{"formula": "wurtz-kesterite Li2ZnSnS4", "xc": "r2SCAN meta-GGA", "E_form [eV atom⁻¹]": -1.05}